Formula  Case  Theory  Calculated band gap [eV]
TaMoS2Se2  sheet, +4% uniaxial strain along a shortest lattice vector, other dimensions held  r2SCAN+rVV10  0.0